At the r²SCAN+SOC level, monoclinic LaCuTeS (P21/c) (remark: The undoped crystal's own electrons and holes change the coefficient by 10 μV/K or more up to 10¹⁸ per cm³ at 600 K and up to 10¹⁹ at 900 K, and the second set's often at heavier doping and lower temperature too. Those values hang on the gap, and on giving electrons and holes the same relaxation time. r2SCAN usually makes a gap too narrow. HSE06 gives these bands a gap of 0.87 eV) shows a S_undoped(300 K) of -44 μV K⁻¹, a S_undoped(600 K) of -62 μV K⁻¹ and a S_undoped(900 K) of -50 μV K⁻¹.